Compound & Case & Theory & Remark & Result \\
\hline
AlMe2(OiPr) adsorbed on Si(100)-(2×1), with one OH and one H on each dimer, and every OH on the same side of the row & molecularly adsorbed at 0.85 per nm² & r²SCAN+rVV10 & not checked against measurements; counts from the monomer, though the vapour can be largely dimers & adsorption energy (negative if bound) -1.72 eV \\
HF on free-standing single-layer h-BN & molecularly adsorbed at 0.74 per nm² & CCSD(T)-corrected RPA+rSE//r²SCAN+rVV10 & not checked against measurements & adsorption energy (negative if bound) -0.15 eV \\
NH$_3$ adsorbate on the clean (110) surface of copper & molecularly adsorbed at 0.93 per nm² & r²SCAN+rVV10 & this method missed its lab check & adsorption energy (negative if bound) -1.02 eV \\
PH3 adsorbed on Ge(100)-(2×1), with one Cl on each dimer atom & coverage 0.78 per nm², intact & HSE06-D3//r²SCAN+rVV10 & not checked against measurements & adsorption energy (negative if bound) -0.19 eV \\
H2O adsorbed on Si0.5Ge0.5(100), with OH on each dimer's Si and H on its Ge, on alternate sides of the row & coverage 0.82 per nm², intact & RPA@PBEsol//r²SCAN+rVV10 & not checked against measurements; one random arrangement of the alloy & adsorption energy (negative if bound) -0.54 eV \\
adsorbed acacH on Mo(111) & Hacac: acetylacetone (enol) & optB88-vdW//rev-vdW-DF2 & the same calculation in rev-vdW-DF2 missed its lab check & adsorption energy E$_{ads}$ (negative = bound) -2.52 eV; formation energy E$_f$ with respect to gaseous CH$_4$, H$_2$O and H$_2$ 2.71 eV \\
Ru(cymene)(chd) adsorbed on Ru(0001) precovered with 3.8 NH per nm² & 1.59 nm² cell, chd: 1,3-cyclohexadiene, cymene: p-cymene & r²SCAN+rVV10//rev-vdW-DF2 & the same calculation in rev-vdW-DF2 missed its lab check on clean surfaces & adsorption energy E$_{ads}$ (negative = bound) -1.33 eV \\
Cl$_2$ adsorption on clean P4_2/mnm TiO$_2$(110) & molecularly adsorbed at 0.87 per nm² & r²SCAN+rVV10 in VASP & not checked against measurements; depends on the slab's thickness & adsorption energy (negative if bound) -0.58 eV \\
Mo(CO)6 on Si-terminated h-MoSi2(10-11) & - & optB88-vdW//rev-vdW-DF2 & the same calculation in rev-vdW-DF2 missed its lab check & adsorption energy E$_{ads}$ (negative = bound) -0.55 eV; ΔE$_f$ [Mo(s), CH$_4$(g), H$_2$O(g), H$_2$(g) reference] 10.18 eV \\
CH2CHCCH adsorbed on Al-terminated Al3Ta(110) & - & RPBE//rev-vdW-DF2 & the same calculation in rev-vdW-DF2 missed its lab check & adsorption energy E$_{ads}$ (negative = bound) -1.17 eV; E$_{form}$ using CH$_4$ gas and H$_2$ gas as references 5.95 eV \\
Al(C$_2$H$_5$)$_2$F on Al-terminated gamma-TiAl(110) & - & r²SCAN+rVV10//rev-vdW-DF2 & the same calculation in rev-vdW-DF2 missed its lab check; the slab's lower magnetic state isn't used & adsorption energy E$_{ads}$ (negative = bound) -1.86 eV; ΔE$_f$ [Al(s), CH$_4$(g), HF(g), H$_2$(g) reference] -0.04 eV \\
ClF$_3$ on low-cristobalite SiO$_2$(101) with OSiMe3 and OH densities of 2.4 and 2.4 per nm², respectively & molecularly adsorbed at 0.61 per nm² & RPBE-D3//r²SCAN+rVV10 & not checked against measurements; distant slab atoms move, so it may depend on the cell's size; one of several forms of this termination; at best metastable, as a reacted form is lower in r2SCAN+rVV10 & adsorption energy (negative if bound) -0.47 eV \\
SiH2(NEt2)2 adsorbed on bare AlN(10-10) & molecularly adsorbed at 0.59 per nm² & RPBE-D3//r²SCAN+rVV10 & not checked against measurements; partly dissociated, with a bond stretched by over 18% & adsorption energy (negative if bound) -4.18 eV \\
chlorotrimethylsilane on the clean Ir(111) surface & molecularly adsorbed at 0.98 per nm² & r²SCAN+rVV10 & this method missed its lab check; at best metastable, as a reacted form is lower in r2SCAN+rVV10 & adsorption energy (negative if bound) -0.76 eV \\
B$_2$H$_6$/β-Si$_3$N$_4$(0001) with 6.0 OH and 6.0 NH per nm² & molecularly adsorbed at 0.67 per nm² & RPBE-D3//r²SCAN+rVV10 & not checked against measurements; the surface is metastable, as it has a lower form & adsorption energy (negative if bound) -0.28 eV \\
2,2,6,6-tetramethyl-3,5-heptanedione (enol) adsorbed on hydroxylated monoclinic HfO2(-111), with 2.3 terminal OH and 2.3 bridging OH per nm² & coverage 0.57 per nm², intact & rev-vdW-DF2//r²SCAN+rVV10 & not checked against measurements; at best metastable, as a reacted form is lower in r2SCAN+rVV10 & adsorption energy (negative if bound) -1.38 eV \\
Hf(OtBu)4 adsorbed on hydroxylated monoclinic ZrO2(-111), with 4.5 bridging OH per nm² & molecularly adsorbed at 0.56 per nm² & rev-vdW-DF2//r²SCAN+rVV10 & not checked against measurements; a bond of the surface opens & adsorption energy (negative if bound) -2.09 eV \\
adsorbed WCl$_6$ on the NH-terminated TiN(111) surface, with NH groups occupying all of the next N positions & molecularly adsorbed at 1.08 per nm² & rev-vdW-DF2 & not checked against measurements; an idealized termination & adsorption energy (negative if bound) -1.76 eV \\
SiMe3(OMe) adsorbed on bare RuO2(110) & coverage 0.85 per nm², intact & vdW-DF2 & the same calculation in r2SCAN+rVV10 missed its lab check; at best metastable, as a reacted form is lower in r2SCAN+rVV10 & adsorption energy (negative if bound) -1.47 eV \\
Ni(Me-amd)2 adsorbed on Al/Ni-terminated NiAl(110) precovered with 21.9 Ni per nm² & 1.64 nm² cell, Me-amd: N,N'-dimethylacetamidinate & RPBE//rev-vdW-DF2 & the same calculation in rev-vdW-DF2 missed its lab check on clean surfaces; the surface itself rearranges; may include the slab's own magnetism; the program warned about an electronic state & adsorption energy E$_{ads}$ (negative = bound) -1.31 eV \\
SiBr$_2$ bound to the Si-terminated (210) face of TiSi (unit cell with b < c < a) & - & RPBE//rev-vdW-DF2 & the same calculation in rev-vdW-DF2 missed its lab check & adsorption energy E$_{ads}$ (negative = bound) -1.63 eV; formation energy E$_f$ with respect to gaseous HBr, SiH$_4$ and H$_2$ -1.76 eV \\
MeOH adsorbed on hydroxylated bixbyite Y2O3(111), with 3.1 bridging OH per nm² & molecularly adsorbed at 0.52 per nm² & RPBE-D3//r²SCAN+rVV10 & not checked against measurements; a bond of the surface opens & adsorption energy (negative if bound) -0.98 eV \\
pyridine adsorbed on fluorinated α-Al2O3(0001), with 15.3 bridging F per nm² & coverage 0.73 per nm², intact & r²SCAN+rVV10 & not checked against measurements & adsorption energy (negative if bound) -0.39 eV \\
adsorbed Si$_2$Cl$_6$ on an unsupported MoS$_2$ monolayer & molecularly adsorbed at 0.72 per nm² & HSE06-D3//r²SCAN+rVV10 & not checked against measurements & adsorption energy (negative if bound) -0.81 eV \\
surface-bound CH$_3$CH$_2$CH$_2$CH$_3$ on aluminum-terminated Al$_3$Ti(110) & - & r²SCAN+rVV10//rev-vdW-DF2 & the same calculation in rev-vdW-DF2 missed its lab check & adsorption energy E$_{ads}$ (negative = bound) -0.33 eV; E$_{form}$ using CH$_4$ gas and H$_2$ gas as references 1.88 eV \\
PH$_3$ over hydroxylated h-La$_2$O$_3$(0001) (hexagonal, 10.0 OH per nm²) & molecularly adsorbed at 0.83 per nm² & HSE06-D3//r²SCAN+rVV10 & not checked against measurements; one of several forms of this termination; the surface is metastable, as it has a lower form; a bond of the surface opens & adsorption energy (negative if bound) -0.50 eV \\